Calculated properties

| Formula | Space group | System | Method | E_surf [J/m2] |
|---|---|---|---|---|
| pyrochlore La2Ti2O7(331) slab | - | - | r²SCAN | 1.00 |
| Pd3AgBi | P21/m | (001) surface | PBEsol | 1.15 |
| BaW3O10(100) slab | P21/c | - | r²SCAN | 0.24 |
| CuPdO2(110) slab | Pmna | - | r²SCAN | 1.40 |
| La4O4S3 | Amm2 | (013) surface | r²SCAN+rVV10 | 0.92 |
| Li3BiS3 | P-31m | (11-21) surface | r²SCAN | 0.34 |
| ZrTa2C3 | P-3m1 | (10-12) surface | PBEsol | 1.86 |
| Ca5Au4(001) slab | P21/c | - | r²SCAN+rVV10 | 0.84 |
| CsAs2Te4(101) slab | P-1 | - | r²SCAN+rVV10 | 0.27 |
| K2SrTi10O22(001) slab | Cm | - | r²SCAN | 0.96 |
| Li2CuSb(110) slab | F-43m | - | r²SCAN+rVV10 | 0.72 |
| Cs3O(11-22) slab | P63/mcm | - | r²SCAN+rVV10 | 0.15 |